According to r2SCAN meta-GGA, C_Si near the interface of SiO2 on polar 4H-SiC faces, structure model 3 (SiC side of interface 2 between C-face 4H-SiC(000-1) and SiO2, depth 1.6 Å, site with bonds to 4 C) (remark: one site in one model; shallow levels aren't counted) has a stable charge across the gap of 4H-SiC of 0.00 e.